r²SCAN run on WC-type hafnium monosulfide finished: ρλ product along the least favorable axis = 215 ×10⁻¹⁶ Ω m²
r²SCAN run on Ga5PdSc (P4/mmm) finished: calculated bandgap energy = 0.00 eV